[ωB97X-D3(BJ)] transition state of the gas-phase ligand exchange Cu(dmap)2 + SiH2Cl2 → CuH(dmap) + SiHCl2OCH(CH2N(CH3)2)(CH3), doublet path, step 1 of 2; dmap: 1-dimethylamino-2-propoxide: Si–O distance (bond formed in the reaction) = 1.76 Å, Mayer bond order of the Si–O bond formed in the reaction = 1.37
[ωB97M-V/SMD//B3LYP-D4] the aqueous cleavage of the Mo-O bond of MoO2(OH)-OMoO2OH (a cluster model of MoO3) by HF2⁻, 2 further explicit waters, etchant at 1 mol/L, a path on which the metal first binds the new group (remark: this method missed its lab check; includes the metal's uptake of water; the metal may hold too few waters; forms with a further bridge, which can be much lower, were left out): E_rel(Int3) vs. separated reactants, bond unbroken, new non-aqua group on the metal = -111.6 kJ mol⁻¹, electronic energy of the fourth transition structure (breaking of the Mo–O bond) measured from the reactants at infinite separation = -87.7 kJ mol⁻¹, electronic energy change from the isolated reactants to the product complex = -122.4 kJ mol⁻¹
[G0W0@ωB97X-D3(BJ)//ωB97X-D3(BJ)] gaseous Si(iPr)F3, name: trifluoro(isopropyl)silane (remark: not checked against measurements): IE of occupied level 14, numbered from the top with degenerate levels merged = 20.6 eV, IE of occupied level 15, numbered from the top with degenerate levels merged = 23.0 eV, IE of occupied level 16, numbered from the top with degenerate levels merged = 25.6 eV, IE of occupied level 17, numbered from the top with degenerate levels merged = 37.6 eV, IE of occupied level 18, numbered from the top with degenerate levels merged = 38.4 eV
[PBEsol on r2SCAN geometries] Zr atom dissolved interstitially in amorphous Ti38B25N37, relaxed from the largest voids, mean over sites (remark: the same calculation in r2SCAN missed its lab check; a learned potential made the glass; some hops don't start from their lowest state; other atoms move most in some hops; single hops understate the barrier to diffusion): min Em (single hop) = 1.53 eV, saddle-point energy of the lowest-barrier hop relative to bulk Zr = -0.15 eV